First-principles data

beta-Si₃N₄, Ce incorporated on the Si sublattice; DD-RSH-CAM (remark: not checked against measurements); zero phonon line (hole capture at charge -1): 3.78 eV; relaxation energy (hole capture at charge -1): 0.85 eV; mean phonon energy (hole capture at charge -1): 104 meV; lower bound on the Huang Rhys factor (hole capture at charge -1): 8.2; classical barrier to nonradiative capture (hole capture at charge -1): 2.53 eV; emission peak if radiative (hole capture at charge -1): 2.93 eV
a-In–Ga–Zn–O with cation ratio In:Ga:Zn = 2:1:2, O atom (bonded to 3 In and 1 Zn; 2.45 Å from the defect) at an O vacancy (charge 0; the missing O was bonded to 2 In and 2 Zn; nearest metals In at 2.0 Å, In at 2.2 Å, Zn at 2.6 Å, Zn at 3.1 Å and In at 3.7 Å); HSE06 on r²SCAN geometries (remark: such values missed their lab check; a learned potential made the glass; it may ionize in a larger cell); quadrupole coupling C_Q of ¹⁷O: 1.85 MHz
the reaction Ru(CH3C(O)CC(CH3)O)(acac)2* → Ru(acac)2* + CH3C(O)CC(CH3)O* on Al-terminated RuAl(100), acac: acetylacetonate; harmonic transition-state theory on optB88-vdW//rev-vdW-DF2 (remark: the same calculation in rev-vdW-DF2 missed its lab check on barriers); log10 of the backward rate constant in s⁻¹ (300 °C, per site at unit coverages): -10.6
Cu(100) whose terrace holds 1.0 Cl atoms per nm², etch step *CuCl + *Cl → CuCl2(g) (the Cu is an adatom, and takes Cl from the terrace), 1.01 nm² cell; r²SCAN+rVV10; zero-point correction to the activation barrier: -0.01 eV
Si–F bond scission by OH⁻(aq) in the Si(SiH₃)₃–F cluster representing a halogen-etched Si surface, 6 further explicit waters, etchant at 1 mol/L, associative path; r²SCAN-D4/SMD//B3LYP-D4 (remark: this method missed its lab check; in ωB97M-V/SMD it lies below a neighboring minimum, so is no barrier from that side); Gibbs energy of the first transition state relative to the separated reactants (Si-O forms and H transfer, 25 °C): 11.6 kJ/mol
non-crystalline HfO₂ with 6.7 F atoms per square nanometre, ligand transfer F* + Hacac → acac* + HF, which hands acac to a top Hf atom (originally bonded to 5 F and 1 O), 1.19 nm² cell; ωB97M-V//r²SCAN+rVV10 (remark: r2SCAN+rVV10 missed its lab check on barriers; a higher saddle may lie on the way; one patch of a glass that a learned potential made; the barrier may be largely the molecule's release from another site; the product has a lower form; the saddle may be that of another motion; the surface is metastable, as it has a lower form); overall barrier (largest rise from any state to a later one, desorption included): 2.03 eV
SiO₂ on Si(110), Si dangling bond (backed by three Si, a centre of the Pb family) near the interface, 0.9 Å into the Si from interface 1, total charge 0, reaction: Si• + HCl → Si-Cl + H; r²SCAN+rVV10 (remark: one path at one site in one model; the released atom ends up bonded, not free; not checked against measurements); energy of the initial state relative to the neutral dangling bond alone and HCl in the gas: 0.58 eV; energy of the transition state relative to the neutral dangling bond alone and HCl in the gas: 0.75 eV; energy of the final state relative to the neutral dangling bond alone and HCl in the gas: -0.42 eV; reaction energy from separated reactants to separated products: 0.50 eV
gaseous RuCpEt, name: (cyclopentadienyl)(ethyl)ruthenium; ωB97M-V//ωB97X-D3(BJ); ground-state spin multiplicity: 1